Simulation summary

[PBE] CuBr, sheet: minimum optical phonon frequency ω_min at the Γ point (imaginary modes negative) = 51.97 1/cm
[MACE-MPA-0 (machine-learned potential)] CSi9 (space group I-4m2): minimum optical phonon frequency ω_min at the Γ point (imaginary modes negative) = 109.4 1/cm
[PBEsol] magnesium zinc oxide (MgZnO2) (space group #156), ε_biax = +0.5% in the (0001) plane: minimum optical phonon frequency ω_min at the Γ point (imaginary modes negative) = 131.7 1/cm, average high-frequency dielectric constant = 3.815
[CHGNet 0.3.0 (machine-learned potential)] wurtzite zinc oxide (space group #186), under uniaxial strain of +1.2% in the [0001] direction: minimum optical phonon frequency ω_min at the Γ point (imaginary modes negative) = 86.65 1/cm
[MACE-MPA-0 (machine-learned potential)] palladium ruthenium germanide (PdRuGe) (space group #194): minimum optical phonon frequency ω_min at the Γ point (imaginary modes negative) = 69.32 1/cm
[PBEsol] strontium vanadium rhenium sulfide (Sr2VReS6) (space group #225): minimum optical phonon frequency ω_min at the Γ point (imaginary modes negative) = -139.3 1/cm
[MACE-MPA-0 (machine-learned potential)] HfZrNb2Si4 (space group Pmm2): minimum optical phonon frequency ω_min at the Γ point (imaginary modes negative) = -36.36 1/cm
[MACE-MPA-0 (machine-learned potential)] HfZrGe2O8 (space group #3): minimum optical phonon frequency ω_min at the Γ point (imaginary modes negative) = 106.3 1/cm
[PBEsol] L10 FePd (space group P4/mmm), at 2.5 GPa: minimum optical phonon frequency ω_min at the Γ point (imaginary modes negative) = 179.5 1/cm
[GFN1-xTB (tight binding)] gallium aluminum arsenide (Ga3AlAs4) (space group #115), under biaxial strain of +2% in the (001) plane, other dimensions fixed: minimum optical phonon frequency ω_min at the Γ point (imaginary modes negative) = 56.36 1/cm
[PBEsol] Ru-Ir-Cu-Ag compound RuIrCuAg (space group #99): minimum optical phonon frequency ω_min at the Γ point (imaginary modes negative) = 96.89 1/cm
[PET-MAD-S 1.6 (machine-learned potential)] Cd6SeTe5 (space group #164): minimum optical phonon frequency ω_min at the Γ point (imaginary modes negative) = 15.36 1/cm
[PBE] titanium molybdenum nitride (TiMoN2) (space group #194), ε_biax = -3% in the (0001) plane: minimum optical phonon frequency ω_min at the Γ point (imaginary modes negative) = 135.4 1/cm
[PBEsol] Hg3SSeTe (space group #156): minimum optical phonon frequency ω_min at the Γ point (imaginary modes negative) = 15.42 1/cm
[SevenNet-0 (machine-learned potential)] thorium palladium hydride (ThPd2H2) (space group #191), lattice parameters set to ThNi2H2 values: minimum optical phonon frequency ω_min at the Γ point (imaginary modes negative) = -301.1 1/cm
[r2SCAN] KCuH3 (space group I4/mcm), -2.4% uniaxial strain along [110] (remark: doubtful: the cells may differ in a second way, such as a distortion that only some of them made, so their differences needn't come from the stated change): minimum optical phonon frequency ω_min at the Γ point (imaginary modes negative) = 76.29 1/cm
[vdW-DF-cx] hexagonal indium nitride: minimum optical phonon frequency ω_min at the Γ point (imaginary modes negative) = 81.15 1/cm
[PBEsol] Zr-Zn compound Zr3Zn (space group #25): minimum optical phonon frequency ω_min at the Γ point (imaginary modes negative) = 23.44 1/cm
[PBEsol] beta-silver iodide: minimum optical phonon frequency ω_min at the Γ point (imaginary modes negative) = 20.32 1/cm
[PET-OMAD-S (machine-learned potential)] SnGe4SiN8 (space group #160): minimum optical phonon frequency ω_min at the Γ point (imaginary modes negative) = 151.9 1/cm
[PET-OMAD-S (machine-learned potential)] lanthanum yttrium sulfide (space group #156): minimum optical phonon frequency ω_min at the Γ point (imaginary modes negative) = 80.29 1/cm
[MACE-MPA-0 (machine-learned potential)] Ag-Cu-Co-Sn compound AgCu3Co2Sn2 (space group #160): minimum optical phonon frequency ω_min at the Γ point (imaginary modes negative) = 14.27 1/cm
[MACE-MPA-0 (machine-learned potential)] Sn3SiO8 (space group #148): minimum optical phonon frequency ω_min at the Γ point (imaginary modes negative) = 88.64 1/cm
[GFN1-xTB (tight binding)] ε-dititanium nitride: minimum optical phonon frequency ω_min at the Γ point (imaginary modes negative) = -139.7 1/cm